Crystal & Symmetry & System & Functional & Remark & Result \\
\hline
tetragonal Tl2AlInSe4(100) slab & I-42m, #121 & 12.0-Å-thick slab & HSE06@PBE & - & CBM depth below vacuum 4.8 eV \\
rhombohedral GaAl4Sb5 & R3m, #160 & v_Ga⁰, supercell size: 40 atoms, reference: pure elements & GGA-PBEsol & - & E_f 2.2 eV \\
inverse spinel Mg2SnO4 & Imma & Al substituting for Sn, 1 in 4 & GGA-PBE & - & cell parameter a 6.028 Å; cell length b 6.205 Å; c 8.677 Å; mean dopant–neighbour distance over the 6 closest atoms 1.969 Å; ΔV_atom/V_atom -3.028 % \\
cubic Mn (manganese metal) & Fm-3m, #225 & Mn_i⁰, supercell size: 27 atoms, reference: pure elements & MEAM (force field) & - & E_f 2.7 eV \\
monoclinic Sb4SeTe5(010) slab & C2/m, #12 & 6.3-Å-thick slab & HSE & doubtful: the step to a band edge, which was taken from another method's bands, may not hold here & ionisation energy 5.0 eV \\
tetragonal HfCoNiSi2 & I-4m2, #119 & - & GGA-PBE & - & cell volume per atom 14 Å³ per atom \\
MgCdZnO3 & P3m1 & neutral O vacancy (next to 1 Cd and 3 Mg), 24-atom cell, from the pure elements & MACE-MPA-0+D3(BJ) (machine-learned potential) & - & E_f 5.2 eV \\
tetragonal GdYN2 & P4/mmm, #123 & - & SevenNet-0 (machine-learned potential) & - & bulk modulus K 148 GPa \\
cubic NbCu2 & Fd-3m, #227 & - & GGA-PBEsol & - & cell parameter a 6.838 Å \\
Co3Si2 & P-6m2 & (11-20) surface, 5.6 Å film & r2SCAN+rVV10 & - & near-Fermi-level density of states (DOS, window half-width ≈ 0.2 eV) 0.708 states/eV per atom; spin polarization near the Fermi level -37.23 %; largest atomic spin magnetic moment 1.201 μB \\
HfSnSe3S & - & ultrathin sheet & PET-MAD-S 1.6+D3(BJ) (machine-learned potential) & - & enthalpy of mixing from the two-dimensional end members HfSnS4 and HfSnSe4 of the same structure type -7.265 meV per atom \\
monoclinic Mg2GaAl3O8 & Cm, #8 & v_O⁰ (site 2 of 8), calculated in a cell of 28 atoms & GGA-PBEsol & - & average outward movement of the atoms coordinating the defect site -0.088 Å; largest displacement of a host atom 0.945 Å \\